formula & space group & method & average volume per atom [Å³ per atom] \\
\hline
GaAl$_4$Cr$_2$V$_5$O$_{18}$ & P$\bar{1}$, no. 2 & r2SCANh & 9.4 \\
CsY$_3$Al$_4$Te$_2$ & P$\bar{6}$m2, no. 187 & r²SCAN & 28.9 \\
Li$_4$P$_2$Se$_6$ & C2/m, no. 12 & r2SCAN+rVV10 & 21.2 \\
ZrPtGa & P$\bar{6}$2m, no. 189 & r²SCAN & 17.6 \\
CaCuMg14O16 & Pmmm & r2SCAN+U+rVV10 & 9.6 \\
La$_6$Sc$_4$GaAl$_4$BO$_{24}$ & I$\bar{4}$c2, no. 120 & HSE06 & 12.6 \\
Ir$_2$Si$_3$S$_3$ & R$\bar{3}$, no. 148 & r2SCAN+rVV10 & 16.9 \\
PtAlGeIrTe$_2$ & P2$_1$/c, no. 14 & r2SCAN+D4 & 20.4 \\
Ni$_{16}$CuSn$_3$GePTeSe & I4mm, no. 107 & r²SCAN & 13.0 \\
Ba3AgS2 & Cmcm & r2SCAN+rVV10 & 33.7 \\
LiCu$_3$S$_2$ & Pn$\bar{3}$m, no. 224 & r²SCAN & 14.1 \\
ordered MoGa$_{0.5}$Al$_{0.5}$Ge & C2, no. 5 & r²SCAN & 15.0 \\
Be$_6$PbGe$_5$P$_{12}$ & P1, no. 1 & r²SCAN & 18.0 \\
La5Y3O12 & I212121 & HSE06 & 16.9 \\
MnVO$_3$-I & - & r2SCAN+U & 10.6 \\
Ba$_7$PdIr$_8$F$_{48}$ & P1, no. 1 & r²SCAN & 14.4 \\